Simulation summary

## rutile SnO2 (P42/mnm), Ga on Sn's site, charge 0, spin 1/2, about C2v symmetry, nucleus: Sn with 6 O at 2.05 to 2.09 Å, 3.72 Å from the atom with the most spin, mean of 2 alike
DD-PBE0 on HSE06 geometries results
remark: the isotropic part lacks core polarization
isotropic ¹¹⁹Sn hyperfine coupling constant A_iso: 15.7 MHz
anisotropic ¹¹⁹Sn hyperfine coupling constant b (A∥ = a + 2b): -0.43 MHz